Calculated properties

Al-terminated θ-CuAl2(110) / one sheet of h-BN / Al-terminated θ-CuAl2(110) junction, listed from the bottom up, matched at 1:4:1 surface cells, strained by up to 2.2%, each crystal's close-packed rows turned from the last one's by 28° then 28°, taking the sheet's zigzag rows by vdW-DF-cx (remark: the same calculation in r2SCAN missed its lab check; an idealized interface) => work of adhesion (between the h-BN and the upper CuAl2) 0.43 J/m²
coincidence interface of B20 CoSi(001) with Ti-terminated TiN(111), matched at 6:15 surface cells, rotated by 0°, TiN strained by 1.5% and -2.4% by DFT-PBEsol (remark: the same calculation in r2SCAN missed its lab check; an idealized interface; the interface was relaxed in a higher electronic state; its electronic or magnetic state is unsure) => work of adhesion, W$_{ad}$ 4.26 J m-2
the fcc Ir(111) / 11 atomic planes of Ta-terminated rock-salt TaN(111) / fcc Ir(111) junction, listed from the bottom up, matched at 4:3:4 surface cells, strained by up to 0.7%, each crystal's close-packed rows turned from the last one's by 30° then 30°, the two leads twinned by RPBE (remark: the same calculation in r2SCAN missed its lab check; an idealized interface) => work of adhesion W$_{ad}$ of the interface between TaN and the top Ir layer 5.33 J m-2
junction between (0001)-oriented hcp Ti and (111)-oriented fcc Rh, listed from the bottom up, matched at 13:16 surface cells, strained by up to 0.8%, each crystal's close-packed rows turned from the last one's by 14° by DFT-PBEsol (remark: the same calculation in r2SCAN missed its lab check; an idealized interface) => work of adhesion between bottom Ti and top Rh 5.69 J m-2
bcc Nb(110) / bcc W(110) junction, listed from the bottom up, strained by up to 2.1%, close-packed rows parallel by DFT-PBEsol (remark: the same calculation in r2SCAN missed its lab check; an idealized interface) => work of adhesion between bottom Nb and top W 6.23 J m-2
the coincidence interface of Ru(0001) with bcc Ta(110), matched at 6:5 surface cells, rotated by 19.5°, Ta strained by 0.2% and -1.8% by DFT (r2SCAN) (remark: this method missed its lab check; an idealized interface) => work of adhesion, W$_{ad}$ 5.22 J m-2
the fcc Au(111) / bcc Mo(110) junction, listed from the bottom up, matched at 14:15 surface cells, strained by up to 1%, close-packed rows parallel by DFT (r2SCAN) (remark: this method missed its lab check; an idealized interface) => work of adhesion between bottom Au and top Mo 3.14 J m-2
the MnP-type PtSi(010) / 7 atomic planes of N-terminated rock-salt TiN(111) / MnP-type PtSi(010) junction, listed from the bottom up, matched at 3:13:3 surface cells, strained by up to 2.8%, each crystal's close-packed rows turned from the last one's by 1° then 1° by RPBE (remark: the same calculation in r2SCAN missed its lab check; an idealized interface; a lower structure may exist) => work of adhesion between TiN and upper PtSi 1.51 J m-2